Simulation summary

sublimation 1/2 Pb2(hmds)2(OiPr)2(s) → PbC9H25NOSi2(g), crystal of discrete molecules packed in P-1, 1 f.u. in the primitive cell; rev-vdW-DF2 (remark: this method missed its lab check on differences between like compounds; probably too high, as the crystal has no thermal expansion or disorder); entropy change from crystal to vapour at 298 K and a pressure of 1 bar 244 J/(mol K)
Al-doped anatase TiO2 with 2 Al substituting for Ti and 1 oxygen vacancy per 32 formula units, lowest-energy config. found, stress = 0, SG C2/m, ideal anatase axes, a ≤ b; DFT-PBEsol (remark: not checked against measurements); a-axis lattice constant 3.747 Å; unit-cell edge length b 3.794 Å; unit cell parameter c 9.576 Å; V/Z 34.03 Å3; max(abs(α − 90°), abs(β − 90°), abs(γ − 90°)) 0.2 °
the aqueous cleavage of the Si-O bond of Si(NH2)3-OSiH3 (a cluster model of silicon oxynitride) by OH⁻ with N(CH3)4⁺, 3 further explicit waters, etchant at 1 mol/L, its parts already together, associative path; PBE0-D3(BJ)/SMD//B3LYP-D4 (remark: this method missed its lab check); free energy of the pre-reaction complex with respect to the isolated reactants at 25 °C 15.2 kJ mol⁻¹; G_rel of the Si–O bond-forming, H-transfer transition state TS1 (25 °C, zero at separated reactants) 58.7 kJ mol⁻¹; ΔG(INT) vs. separated reactants (adduct, 25 °C) 21.3 kJ mol⁻¹; ΔG_TS2 relative to the free reactants (Si-O breaking, T = 25 °C) 41.3 kJ mol⁻¹; Gibbs free energy of the product complex relative to the separated reactants at 25 °C -14.2 kJ mol⁻¹
Al(C2H5)3/Al-terminated Al3Ta(110) with an Cl precoverage of 7.2 nm⁻², A = 1.4 nm²; RPBE//rev-vdW-DF2 (remark: the same calculation in rev-vdW-DF2 missed its lab check on clean surfaces; the surface itself rearranges; the layer rearranges into a lower form than its reference; an adsorbed state may be short-lived; it may split as it lands; may include a further rebuilding of the surface; it binds differently on the clean surface); change in adsorption energy relative to the clean surface (positive = weaker binding) 0.28 eV
bare h-La2O3(0001), C atom (bonded to 3 H and Si; one of 6 alike) of intact adsorbed SiMe3(NHSiMe3), adsorbed at an areal density of 0.83/nm²; HSE06 ΔSCF on r2SCAN+rVV10 geometries (remark: not checked against measurements; a little less sure, as it converged slowly); core-level C 1s binding-energy shift (relative to C bonded to 3 H and Si in gaseous SiMe3(NHSiMe3)) -0.40 eV
thermal ALD of Cu on Cu(111) from Cu(P(CH3)3)Cp, then H2O2, doses: 10 Pa for 2 s then 100 Pa for 10 s, with 5 s purges; a mean-field microkinetic model on RPBE//rev-vdW-DF2 (worse than guessing on published processes) (remark: this model missed its lab check; the precursor already loosens a ligand as it lands; the model has no sink for the precursor's carbon, so any that stays limits growth; saturation is unsure, as dense layers rebuild the surface; no growth of Cu, with solid Cu2O favoured; that may be false, as this functional puts deposition too far uphill); net Cu atom uptake per ALD cycle at 200 °C 0.00 atoms/nm²; net Cu atom uptake per ALD cycle at 300 °C 0.0094 atoms/nm²
Zn:ZrO2 in the antipolar Pbca phase, 3.12 cation% Zn, with compensating V_O on 1.56% of O sites, 0% biaxial strain relative to the polar phase's (001) plane, lowest-energy orientation for this phase, one Zr31ZnO63 SQS cell; DFT (r2SCAN) (remark: not checked against measurements); energy relative to the polar orthorhombic Pca2_1 film -3.7 meV per formula unit
amorphous mixed oxide of indium, gallium and zinc in the atomic proportions 10:1:1, In atom (bonded to 5 O at 2.11 to 2.17 Å), melt-quench model no. 6, without defects; LAK on r2SCAN geometries (remark: such values missed their lab check, which had only other elements; a learned potential made the glass); C_Q(¹¹⁵In) 248 MHz
CCCHC(O)CO* dissociation to CCCHC(C)O* + O* at the (100) surface of rhodium; optB88-vdW//rev-vdW-DF2 (remark: the same calculation in rev-vdW-DF2 missed its lab check); barrier height from the adsorbed reactant to the transition state 1.10 eV
amorphous AlOF, ligand transfer F* + SOCl2 → Cl* + SOFCl, which hands Cl to a top Al atom (originally bonded to 4 F and 2 O), 1.39 nm² cell; r2SCAN+rVV10 (remark: one site of one small amorphous model; the starting site has a lower form); d(Cl–Al) of the new bond in the product 2.60 Å
reaction Co(Me-amd)2(g) + 1/2 (CH3)2NNH2(g) → Co(s) + 9/2 C2H4(g) + 11/6 N2(g) + 4/3 NH3(g), Me-amd: N,N'-dimethylacetamidinate; RPBE//rev-vdW-DF2 (remark: this method missed its lab check, putting depositions too far uphill); ΔE_rxn (electronic) -0.34 eV; Gibbs free energy change at 200 °C for gaseous reactants and products each at 1 bar -5.10 eV; Gibbs free energy change at 300 °C for gaseous reactants and products each at 1 bar -5.99 eV; Gibbs free energy change at 400 °C for gaseous reactants and products each at 1 bar -6.87 eV
amorphous In-Zn oxide (In:Zn = 5:1), O atom (bonded to 3 In; 3.83 Å from the defect) at an O vacancy holding two H (charge 0; as two H on metals; the missing O was bonded to 2 In and 1 Zn; nearest metals Zn at 1.9 Å, In at 2.2 Å, In at 2.4 Å, Zn at 3.2 Å and In at 3.4 Å); LAK on r2SCAN geometries (remark: such values missed their lab check; a learned potential made the glass; the structure isn't a minimum in HSE06); NQCC C_Q for ¹⁷O 4.58 MHz
cyclo[CH2CH2CH2CH2CH2] adsorbed on Al-terminated Ni2Al3(10-11); r2SCAN+rVV10//rev-vdW-DF2 (remark: the same calculation in rev-vdW-DF2 missed its lab check on binding energies); Gibbs adsorption energy within the harmonic approximation at 200 °C and 10 Pa 0.70 eV; Gibbs adsorption energy within the harmonic approximation at 300 °C and 10 Pa 0.93 eV; Gibbs adsorption energy within the harmonic approximation at 400 °C and 10 Pa 1.15 eV
amorphous InZnO_x (In/Zn = 1/1), O atom (neighbours Zn at 1.96 Å (which has 4 O), In at 2.11 Å (5 O), In at 2.17 Å (4 O), In at 2.37 Å (6 O); 2.52 Å from the defect) at an O vacancy (charge +2; the missing O was bonded to 4 In; nearest metals In at 2.2 Å, In at 2.3 Å, In at 2.4 Å, In at 2.8 Å and Zn at 3.2 Å); LAK with a full core hole on r2SCAN geometries (remark: such values missed their lab check; a learned potential made the glass); O K-edge absorption onset shift relative to the same atom without the defect 0.70 eV; defect-induced shift of the same atom's O K-edge absorption centroid -0.41 eV
zirconium at the coincidence-lattice interface between the (111) face of Cu and the (0001) face of Ti, one solute per 0.66 nm² of interface, lattice-matched at 4:3 surface cells with a 30° twist, mismatch strain of -0.6% and -0.6% taken up by Ti; DFT (r2SCAN) (remark: this method missed its lab check; an idealized interface, with no sites tried inside the Ti; the conductor would break within itself first); Rice-Wang ΔW_sep per solute, solute retained on the cleaved Ti surface (< 0 embrittling) 0.46 eV; segregation-induced change in ideal work of fracture per unit area, solute ending up on the Ti fracture surface 0.11 J/m²
first intermediate in the aqueous cleavage of the Ge-O bond of Ge(OH)3-OSiH3 (a cluster model of SiGe's oxide) by acid hydrolysis with H3O⁺, 4 further explicit waters, etchant at 1 mol/L, associative path; at this point: adduct; B3LYP-D4/C-PCM; internuclear distance of the scissile Ge–O bond to the leaving group 1.841 Å
wurtzite AlN, Zr at the Al position next to Ge at the Al position (ZrAl–GeAl), most stable configuration of each charge state; hybrid DFT (HSE06) (remark: the pair may not be bound; not checked against measurements); shift of the defect formation energy on -1.5% hydrostatic volume change, q = +2, Fermi level pinned at the valence band maximum 190 meV; shift of the defect formation energy on +1.5% hydrostatic volume change, q = +2, Fermi level pinned at the valence band maximum -181 meV; change in defect formation energy at -2% biaxial strain in the (001) plane for charge state +2, with the Fermi level at the VBM 127 meV; change in defect formation energy at +2% biaxial strain in the (001) plane for charge state +2, with the Fermi level at the VBM -115 meV; change in defect formation energy at -1% strain under uniaxial stress along [100] for charge state +2, most favorable orientation, Fermi level at the VBM 6 meV; change in defect formation energy at +1% strain under uniaxial stress along [100] for charge state +2, most favorable orientation, Fermi level at the VBM -29 meV
densified a-SiO2 with one extra Ga atom, ε_F = E_g/2, referenced to the VBM; DFT (r2SCAN) (remark: not checked against measurements; the glass is a bond-switching model); thermodynamically stable charge state 1 e
bare monoclinic HfO2(-111), reaction GaEt3 → GaEt2* + Et* (dissociative adsorption), surface supercell of 1.31 nm²; RPBE//r2SCAN+rVV10 (remark: r2SCAN+rVV10 missed its lab check on barriers; a lower path may exist); barrier height referenced to the adsorbed state 0.40 eV; E_TS relative to separated reactants 0.63 eV; barrier for the reverse reaction 0.11 eV; overall reaction barrier, maximum energy rise from any state to a subsequent state 0.63 eV
the reaction RuCp2(g) + chd(g) → Ru(s) + C6H6(g) + 2 CpH(g), chd: 1,3-cyclohexadiene; rev-vdW-DF2 (remark: this method missed its lab check, putting depositions too far uphill); ΔE_rxn (electronic) -0.13 eV
amorphous In-Ga-Zn oxide (In:Ga:Zn = 3:1:2), O atom (bonded to 2 In, 1 Ga and 1 Zn; 3.21 Å from the defect) at interstitial H (charge -1; as a hydroxyl; nearest metals Zn at 2.6 Å, In at 2.8 Å, Ga at 2.8 Å, In at 2.8 Å and Zn at 2.9 Å); LAK on r2SCAN geometries (remark: such values missed their lab check; a learned potential made the glass; it may ionize in a larger cell; metals trap two of the electrons, and in HSE06 such forms are almost never as stable as charge +1); NQCC C_Q for ¹⁷O 3.42 MHz
amorphous mixed oxide of indium, gallium and zinc in the atomic proportions 1:4:1, H atom (neighbours Zn at 1.78 Å (which has 3 O), In at 1.87 Å (5 O); nearest O at 2.52 and 2.56 Å) at interstitial H (charge -1; as H on metal; nearest metals Zn at 1.8 Å, In at 1.9 Å, Ga at 2.9 Å, Zn at 2.9 Å and In at 3.1 Å); DFT (r2SCAN) (remark: such values missed their lab check, which had only other elements; a learned potential made the glass; usually not the lowest form at this charge; the sign means little, as η is near 1); electric quadrupole coupling constant C_Q of the ²H nucleus 0.037 MHz; asymmetry parameter η of the electric field gradient tensor 0.90
cubic Y2O3, missing Y atom next to Hf at the Y position (VY–HfY), charge -1, spin 1/2, on the Y site with 6 O at a mean 2.28 Å and the Y site with 6 O at a mean 2.28 Å, about C1 symmetry, nucleus: O with 3 Y at 2.28 to 2.40 Å, with the most spin; r2SCAN on HSE06 geometries (remark: this charge is never the stable one; in a test radical the isotropic part was over 25% off the all-electron value); ¹⁷O isotropic hyperfine coupling constant -84.9 MHz; anisotropic part b of the ¹⁷O hyperfine interaction (A∥ = a_iso + 2b) -114 MHz
CaMgSi2O6 glass, one H2O molecule, at one cell's bottleneck, in a ring of 3 Ca, 1 Mg, 2 Si and 6 O atoms, centred 1.14 Å from the nearest atom of the undisturbed glass, closest contact H to O 1.37 Å, at the transition state; r2SCAN+rVV10 (remark: a learned potential made the glass; bonds of the glass change; for the intact gas, which may also react with the glass; a lower path may be missing); rigid-host harmonic frequency ω of guest mode 7 (in descending order of frequency) 420 1/cm; rigid-host harmonic frequency ω of guest mode 8 (in descending order of frequency) 300 1/cm
[Sn(C2H9N2)(OH)(H2O)3]2+ cation in aqueous media, roughly square pyramidal, singlet, ligand bound by 1 amine N, protonated at amine N; ligand, in any protonation state: ethylenediamine; B3LYP-D4/C-PCM with no outer waters; Sn–N(amine) bond length 2.408 Å; Sn–OH bond length 2.101 Å; minimum Sn–O(H2O) bond distance 2.548 Å; longest Sn–O(H2O) bond 2.855 Å
aqueous-phase reaction of OH⁻ with Si(OH)3-Si(SiH3)3 (Si cluster model) that breaks the Si-Si bond, microsolvated by 3 extra waters, 1 mol/L etchant, associative route; PBE0-D3(BJ)/SMD//B3LYP-D4 (remark: this method missed its lab check; in ωB97M-V/SMD it lies below a neighboring minimum, so is no barrier from that side); ΔG_TS2 (Si-Si breaking, T = 25 °C, relative to the free reactants) 8.9 kJ mol⁻¹
NiSi2 (Fm-3m), Sb diffusion by exchange with a vacancy, Si-site species + V_Si pair, chemical-potential range cut off by elemental precipitation or spontaneous vacancies, stability against other compounds not imposed; RPBE on r2SCAN geometries (remark: the same calculation in r2SCAN missed its lab check; an upper bound; diffusion in real samples may be far faster); Ni-rich activation energy for diffusion via equilibrium vacancies 0.80 eV; Si-rich activation energy for diffusion via equilibrium vacancies 1.27 eV
SiO2 on Si(001) under 1.5% biaxial tension, O atom (bonded to 2 Si at 1.60 to 1.62 Å with an angle of 149°; 4.3 Å from the defect's centre; 4.2 Å into the amorphous SiO2 from the other interface) at interstitial H (charge -1; 5.3 Å into the amorphous SiO2 from the interface) in a stack; hybrid DFT (HSE06) (remark: one small model of the interface); IAO atomic charge of oxygen in the electronic ground state -0.93 e
reaction of Rh(CH2CHCH2)(CO)2 with CH3SH to form Rh(CH3S)(CO)2 and CH3CHCH2 in the gas phase; transition-state theory with Eckart tunneling on PBE0-D3(BJ)//ωB97X-D3(BJ) (remark: the same calculation in ωB97M-V missed its lab check on rates); log10 k_HPL at 100 °C (k in cm³/molecule/s) -17.5; log10 k_HPL at 200 °C (k in cm³/molecule/s) -16.9; log10 k_HPL at 300 °C (k in cm³/molecule/s) -16.5; log10 k_HPL at 400 °C (k in cm³/molecule/s) -16.2
regular Si-O bond near the interface of SiO2 on GaN(1-100), 1.3 Å into the amorphous SiO2 from interface 1, total charge 0, reaction: among the atoms of Si-O + a free H atom, a step that forms O-H; DFT (r2SCAN) (remark: one path at one site in one model; a more direct path may be much lower; only H's modes are counted; not checked against measurements); ZPE(TS) − ZPE(initial state), H isotope 0.007 eV; forward-barrier shift from zero-point motion with deuterium 0.005 eV; zero-point correction to the reverse barrier with hydrogen -0.237 eV; change in reverse barrier height due to zero-point energy, D case -0.168 eV; zero-point vibrational energy (ZPVE) correction to the energy of reaction, with H 0.244 eV; zero-point vibrational energy (ZPVE) correction to the energy of reaction, deuterium case 0.173 eV
amorphous GaZnO_x (Ga/Zn = 1/2), Ga atom (bonded to 4 O at 1.81 to 1.86 Å), melt-quench model no. 3, without defects; r2SCAN with semicore states (remark: such values missed their lab check; a learned potential made the glass); C_Q (e²qQ/h) of ⁷¹Ga -14.8 MHz
RuCl4 + HCOOH → Ru(HCOO)Cl3 + HCl TS (protolysis, gas phase), on the singlet potential energy surface; ωB97X-D3(BJ); imaginary frequency magnitude 105 1/cm; net Hirshfeld charge on the first reactant moiety 0.10 e